| compound | space group | system | theory | remark | result |
|---|---|---|---|---|---|
| (101) face of alpha-cristobalite SiO2 carrying 4.9 hydroxyls per square nanometre as single silanols | - | C atom (in C7H9Mn; bonded to 3 H and C) of the adsorbed product of the step O-H* + Mn(EtCp)2 → O-Mn(EtCp)* + EtCpH, areal coverage of 0.61 per square nanometer | HSE06 ΔSCF on r2SCAN+rVV10 geometries | its lab check passed, but had no case like this; the product may have lower forms | C 1s core ionization energy (relative to the vacuum level of the surface with no adsorbate, calibrated using one experimental peak) 289.81 eV |
| diamond cubic Si | Fd-3m | Au on Si's site next to Sn on Si's site, charge +1, spin 1, about C3v symmetry, nucleus: Si with 4 Si at 2.36 to 2.37 Å, 5.73 Å from the atom with the most spin, mean of 3 alike | HSE06 hybrid DFT | the ground state is unsure | local spin population from Voronoi analysis 0.023 electrons; local s-channel spin population (PAW-sphere projection) 0.001 electrons; l = 1 component of the spin population in the atom's PAW sphere 0.010 electrons; d contribution to the site's PAW-sphere spin magnetisation 0.001 electrons |
| CCCHCHCC(a) → CHCHCC(a) + C2(a), Ti5Si3(0001), Si/Ti termination | - | - | harmonic transition-state theory on RPBE//rev-vdW-DF2 | the program warned about an electronic state; an adsorbed atom has sunk below the surface | common logarithm of the rate constant of the back reaction in s⁻¹ per site, at 300 °C and unit coverages -12.1 |
| commensurately strained Al0.25Ga0.75N on (0001) GaN | - | Al atom (bonded to 3 N at 1.88 to 1.90 Å; 1.9 Å from the defect's centre; 3.6 Å into the Al0.25Ga0.75N from the interface at the N face (000-1) of GaN) at an N vacancy (charge 0; spin moment 1 μB; 4.1 Å into the Al0.25Ga0.75N from the interface at the N face (000-1) of GaN) in a stack | PBEsol ΔSCF on HSE06 geometries | atoms' shifts narrowly missed their lab check; one small model of the interface; the alloy is an ordered stand-in; includes a move of the unpaired electrons, which photoemission may not show; the frozen core made Al's shifts 12% off in test molecules | screening contribution to the Al 2p core-level shift, referenced to the average inside the Al0.25Ga0.75N without the defect -0.60 eV |
| orthorhombic Hf0.5Zr0.5O2(100) on amorphous SiO2 | - | Si atom (bonded to 4 O at 1.58 to 1.70 Å; 1.0 Å from the defect's centre; 1.0 Å into the amorphous SiO2 from the interface) at an O vacancy with added 2 H (charge +2; 0.7 Å into the amorphous SiO2 from the interface) in a stack | PBEsol ΔSCF on HSE06 geometries | atoms' shifts narrowly missed their lab check; one small model of the interface; the alloy is an ordered stand-in; includes a wider rearrangement of the stack; the frozen core made Si's shifts 12% too large in test molecules | defect-induced shift in the Si 2p binding energy of the same atom 0.62 eV; Si 2p core-level shift in the initial-state approximation, with respect to the same atom in the absence of the defect 0.52 eV; core-hole screening contribution to the Si 2p shift with respect to the same atom in the absence of the defect 0.10 eV |
| ordered Mg0.5Zn0.5O | Pmc21, No. 26 | W substituting for Mg, alloy with ordered site occupancies | HSE06 hybrid DFT | - | shortest W–O separation, defect charge +1 1.93 Å; W displacement from the ideal lattice site, charge state +1 0.36 Å |
| HfO2 | Pca21 | F on O's site next to Sc on Hf's site, charge -1, spin 1/2, on the O site with 3 Hf at a mean 2.10 Å, about C1 symmetry, nucleus: Sc with 6 O at 2.11 to 2.36 Å and 1 F at 2.14 Å, part of the defect, 3.89 Å from the atom with the most spin | r2SCAN on HSE06 geometries | transition-metal guests' couplings missed their lab check; this charge is never the stable one; the electron may be partly the host's own | isotropic ⁴⁵Sc hyperfine coupling constant A_iso -2.69 MHz; axial ⁴⁵Sc HFC parameter b (A∥ = A_iso + 2b) -0.73 MHz |
| the gas-phase dissociative ionization e⁻ + SnCl3(hfac) → SnCl3 + hfac⁺ (rearranged) + 2 e⁻ | - | hfac: hexafluoroacetylacetonato | PBE0-D3(BJ)//ωB97X-D3(BJ) | not checked against measurements | thermochemical threshold at 0 K 12.96 eV |
| 4H-SiC(000-1), with one H on each top C atom, after adsorbing 12.2 O per nm² | - | reaction O(g) → O(surface), 0.98 nm² cell | rev-vdW-DF2//r2SCAN+rVV10 | r2SCAN+rVV10 missed its lab check on metals; a rebuilt layer, which a real surface needn't reach; on the hexagonally stacked one of this polytype's two terraces | average reaction energy from zero to this coverage -6.21 eV |
| fluorinated anatase TiO2(001) carrying 4.7 atop F per square nanometre | - | etch step *TiF + HF(g) → *TiF-F + H (on 1 O) (HF splitting its H-F bond), surface unit cell of 1.28 nm² | rev-vdW-DF2//r2SCAN+rVV10 | not checked against measurements | reactant adsorption energy before reaction (negative means binding) -0.46 eV; reaction energy ΔEr from the isolated reactants to the product -0.82 eV |
| O vacancy filled by one H in amorphous In-Ga-Mg oxide, In:Ga:Mg atomic ratio 1:1:1 | - | site-averaged value | HISS + transition-state theory with r2SCAN prefactors | a learned potential made the glass; not checked against measurements | log10 of the hop rate (s⁻¹) for the lowest-barrier H jump between metal atoms, charge state +1, 100 °C -11.1; log10 of the hop rate (s⁻¹) for the lowest-barrier H jump between metal atoms, charge state +1, 250 °C -4.1; log10 of the hop rate (s⁻¹) for the lowest-barrier H jump between metal atoms, charge state +1, 400 °C -0.1 |
| crystalline germanium (Fd-3m) with 3.4×10²⁰ cm⁻³ of zinc impurities occupying 0.781% of the lattice sites | - | periodic dopants in the neutral charge state, undoped r2SCAN lattice vectors, spin-orbit effects omitted, bottom of the conduction band taken at L | LAK on r2SCAN geometries | not checked against measurements | free holes per dopant 2 |